compound, symmetry, theory, remark, K0 [GPa]
monoclinic PtPd₆Ag₂, No. 12, PET-MAD-S 1.6 (machine-learned potential), -, 155
Y8Bi2TeS5, Immm, SevenNet-0 (machine-learned potential), -, 79
rhombohedral Ti₂Co₃Ir₃, No. 166, r2SCAN, -, 275
orthorhombic Cu₂SiS₃, No. 44, PBEsol, -, 94
orthorhombic In₂Al₃P₃As₂, No. 44, MACE-MPA-0 (machine-learned potential), -, 78
monoclinic V₃Sn₅Ge, No. 5, r2SCAN, -, 104
monoclinic Sn₅Se₅S, No. 12, PET-OMAD-S (machine-learned potential), -, 44
monoclinic Ba₂Hf₃O₈, No. 12, MACE-MPA-0 (machine-learned potential), -, 102
La4YGa5, P4/mmm, PET-MAD-S 1.6 (machine-learned potential), doubtful: it relaxed to a cell whose proportions differ from the given one's by over 8%, 44
monoclinic TaMo₁₀, No. 12, PBEsol, -, 276
Ba2Sc2Au2Te5Se, Pm, PET-MAD-S 1.6 (machine-learned potential), -, 38
CuSnBi, F-43m, r2SCAN, -, 67
orthorhombic Fe₂CoNi₃, No. 65, MACE-MPA-0 (machine-learned potential), -, 192
monoclinic TaWS₃Te, No. 8, rVV10, -, 46
monoclinic Ba₂SiSSe₃, No. 11, PBEsol, -, 28
Co2Pt4Ni3, C2/m, EAM (force field), -, 213
monoclinic Sc₃Au₂AlZn₃, No. 8, MACE-MPA-0 (machine-learned potential), -, 83
orthorhombic InB₃P₂As₂, No. 38, SevenNet-l3i5 (machine-learned potential), -, 107
HgBiAs, P3m1, PBEsol, -, 38
Cr3Si-type Ta₃Pt, -, r2SCAN, -, 241
monoclinic Cd₄HgSeTe₄, No. 8, PBEsol, doubtful: it relaxed to a cell whose proportions differ from the given one's by over 8%, 43
cubic Ba₄Mg₃Cd, No. 229, HSE06, -, 16
monoclinic Y₄Hf₂AsP₅, No. 12, PET-OMat-S (machine-learned potential), -, 98
LiAg2Cl3, I4/mmm, PBEsol, -, 49
monoclinic Y₅S₆, No. 12, MACE-MPA-0 (machine-learned potential), -, 68
rhombohedral CsK₄CuBi₂, No. 166, PET-OMat-S (machine-learned potential), -, 12
tetragonal Mn₂FeB₂, No. 127, SevenNet-l3i5 (machine-learned potential), -, 236
CuAu2Te4, C2/m, PET-OMAD-S (machine-learned potential), -, 78
Cu2FeAlO4, P-3m1, PBEsol, doubtful, 191
monoclinic Sr₂ScAgTe₄, No. 10, HSE06, -, 43
Mg3La3PdAu2, P-62m, PBEsol, -, 65
tetragonal Ba₂AgO₄, No. 139, SevenNet-l3i5 (machine-learned potential), -, 76